Calculated properties

| Formula | System | Functional | Remark | ΔETS relative to the clean surface (gas-phase reference for both) [eV] |
|---|---|---|---|---|
| the reaction TaI5* → TaI4* + I* on Si-terminated TaSi2(10-12) precovered with 17.7 Ta per nm² | 1.53 nm² cell | RPBE//rev-vdW-DF2 | the layer has a lower arrangement that the search missed; the surface itself rearranges; the clean surface was searched harder than the layer; only an estimate, as no saddle converged; a reactant or product has no intact minimum; the clean surface's value is doubtful | -5.33 |
| the reaction CH3CH2I* → CH3CHI* + H* on Mo(110) precovered with 1.8 CH2CHCHCH2 per nm² | 1.12 nm² cell | RPBE//rev-vdW-DF2 | the layer has a lower arrangement that the search missed; the clean surface's value is doubtful; only an estimate, as no saddle converged; a reactant or product has no intact minimum; further bonds break past the saddle | 0.10 |
| the reaction CH3CH(CH3)OH* → CH3CH(CH2)OH* + H* on Ru(0001) precovered with 2.5 acac per nm² | 1.59 nm² cell, acac: acetylacetonate | optB88-vdW//rev-vdW-DF2 | the same calculation in rev-vdW-DF2 missed its lab check on clean surfaces' barriers; the clean surface's cell may differ in width | 0.12 |
| the reaction N(CH3)2* → CH3NCH2* + H* on Al-terminated Al3Ta(110) precovered with 8.6 O per nm² | 1.4 nm² cell | rev-vdW-DF2 | this method missed its lab check on clean surfaces' barriers; the layer has a lower arrangement that the search missed; the surface itself rearranges; counts from the reactant's rearranged layer; the search may have missed a lower arrangement of the layer | -0.39 |
| elementary step Rh(CH2CHCH2)3* + O* ⟶ Rh(CH2CHCH2)2* + CH2CH(CH2)O* on O-precovered Rh(211) at 7.9 O per nm² | surface cell area 1.78 nm² | r2SCAN+rVV10//rev-vdW-DF2 | the same calculation in rev-vdW-DF2 missed its lab check on clean surfaces' barriers; the barrier may be far too high, as the path may not begin at the reactant's lowest pose; the surface itself rearranges; the layer rearranges into a higher form than its reference, and a lower one may exist; only an estimate, as no saddle converged; the slab's lower magnetic state isn't used; it binds differently on the clean surface; the clean surface's cell may differ in width; the clean surface's value is doubtful | 4.46 |
| reaction Ir(C2H4)2(Cp)* → Ir(C2H4)(Cp)* + C2H4* on Ir(211) precovered with 1.6 (Cp) per nm² | surface cell area 1.82 nm² | optB88-vdW//rev-vdW-DF2 | the same calculation in rev-vdW-DF2 missed its lab check on clean surfaces' barriers; the clean surface was searched harder than the layer; the clean surface's value is doubtful | 2.16 |
| reaction Pt(CH2CHCH2)2* → Pt(CH2CHCH2)(CH2CHCH)* + H* on Si-terminated PtSi(011) (axes b < a < c) precovered with 15.8 Si per nm² | surface cell area 1.58 nm² | RPBE//rev-vdW-DF2 | the surface itself rearranges; the layer rearranges into a higher form than its reference, and a lower one may exist; the search may have missed a lower arrangement of the layer; it binds differently on the clean surface | 1.44 |
| the reaction SiH2Cl2* → SiH2Cl* + Cl* on Ni/Si-terminated NiSi(111) precovered with 8.6 CO per nm² | 1.16 nm² cell | RPBE//rev-vdW-DF2 | the barrier may be too high, as the path starts above the reactants' lowest state; the layer rearranges into a higher form than its reference, and a lower one may exist; the clean surface's value is doubtful; it binds differently on the clean surface | 3.59 |
| reaction WBr5(a) + H(a) → WBr4(a) + HBr(a) on Si-terminated (112) tetragonal WSi2 precovered to 7.2 H per nm² | surface cell area 1.24 nm² | optB88-vdW//rev-vdW-DF2 | the same calculation in rev-vdW-DF2 missed its lab check on clean surfaces' barriers; the barrier may be too high, as the path starts above the reactants' lowest state; the layer rearranges into a higher form than its reference, and a lower one may exist | 2.01 |
| SiH3Cl(ads) → SiH3(ads) + Cl(ads) on Si-terminated Mo3Si(110) at an Cl precoverage of 8.9 nm⁻² | surface cell area 1.35 nm² | optB88-vdW//rev-vdW-DF2 | the same calculation in rev-vdW-DF2 missed its lab check on clean surfaces' barriers; the saddle has no imaginary mode on a rigid slab; the layer rearranges into a higher form than its reference, and a lower one may exist; DFT didn't follow the whole path; it binds differently on the clean surface | 3.81 |
| the reaction AlH3(N(CH3)3)* → AlH2(N(CH3)3)* + H* on Al/Ni-terminated NiAl(110) precovered with 3.0 (EtCp) per nm² | 1.64 nm² cell | RPBE//rev-vdW-DF2 | the clean surface's cell may differ in width | 0.92 |
| reaction Ti(CH3CH(CH3)O)4* → Ti(CH3CH(CH3)O)3* + CH3CH(CH3)O* on Si-terminated C54-TiSi2(111) precovered with 7.7 CH3 per nm² | surface cell area 1.82 nm² | optB88-vdW//rev-vdW-DF2 | the same calculation in rev-vdW-DF2 missed its lab check on clean surfaces' barriers; the surface itself rearranges; the layer rearranges into a higher form than its reference, and a lower one may exist; a lower path, on which other bonds change too, may exist; it binds differently on the clean surface | 2.38 |
| elementary step Si2Cl6* → SiCl2SiCl3* + Cl* on CoSi2(111) (Si termination) with 1,4-diisopropyl-1,4-diazabutadiene pre-adsorbed at 0.7 per nm² | 1.49 nm² cell, iPr-dad: 1,4-diisopropyl-1,4-diazabutadiene | RPBE//rev-vdW-DF2 | the clean surface's cell may differ in width | 0.20 |
| SiH3CH3(a) → CH3(a) + SiH3(a) on Si-terminated NiSi2(111) with 1.7 adsorbed PF3 per nm² | surface cell area 1.15 nm² | RPBE//rev-vdW-DF2 | it binds differently on the clean surface | 0.06 |
| reaction Cu(hfac)(cod)* → Cu(cyclo[CH2CH2CHCHCH2CHCHCH])(hfac)* + H* on Al-terminated θ-CuAl2(001) precovered with 13.7 H per nm² | 1.83 nm² cell, cod: 1,5-cyclooctadiene, hfac: hexafluoroacetylacetonate | rev-vdW-DF2 | this method missed its lab check on clean surfaces' barriers; the surface itself rearranges; the layer rearranges into a higher form than its reference, and a lower one may exist; may include a further rebuilding of the surface; it binds differently on the clean surface | 0.69 |
| Si2Cl6(ads) → SiCl2SiCl3(ads) + Cl(ads) on Si-terminated NbSi2(10-12) at an Cl precoverage of 7.8 nm⁻² | surface cell area 1.53 nm² | r2SCAN+rVV10//rev-vdW-DF2 | the same calculation in rev-vdW-DF2 missed its lab check on clean surfaces' barriers; the surface itself rearranges; counts from the reactant's rearranged layer; only an estimate, as no saddle converged; it binds differently on the clean surface | 2.24 |
| the reaction SiHCl3* → SiCl3* + H* on Co/Si-terminated CoSi(100) precovered with 4.3 PF3 per nm² | 1.17 nm² cell | r2SCAN+rVV10//rev-vdW-DF2 | the same calculation in rev-vdW-DF2 missed its lab check on clean surfaces' barriers; the slab's lower magnetic state isn't used; it binds differently on the clean surface; the clean surface's value is doubtful; the top lies below the separated reactants or products | 0.50 |